* Cs2NaP3O9(110) (P213): DFT-r2SCAN ionization energy 6.33 eV
* CoNi3 (P-6m2): DFT-r2SCAN energy of formation 0.01 eV/atom
* BiScS3 (R3m): r²SCAN+rVV10, harmonic lowest optical phonon at Γ (negative if imaginary) by r2SCAN 61 cm⁻¹, highest phonon at Γ without the LO shift by r2SCAN 324 cm⁻¹, lowest phonon among the waves that double the cell (negative if imaginary) by r2SCAN 19 cm⁻¹, most imaginary phonon (negative, or 0 if there is none) by r2SCAN 0 cm⁻¹, top of the phonon spectrum by r2SCAN 349 cm⁻¹, mean phonon frequency by r2SCAN 188 cm⁻¹
* V3B2 (P4/mbm): DFT-r2SCAN shear modulus 215 GPa, Young's modulus 509 GPa
* CdIn2SnN4 (Pmn21): r²SCAN+rVV10 density 6.94 g/cm³, energy above competing phases 35 meV/atom, cohesive energy 3.71 eV/atom
* Cu3ZrO4 (C2/m): r²SCAN+U bulk modulus 88 GPa
* ordered BiTe0.5Se0.5 (R-3m): r²SCAN+rVV10 bulk modulus 57 GPa
* Mg7Cd3Se2S8 (P3m1): DFT-r2SCAN volume 24.1 Å³/atom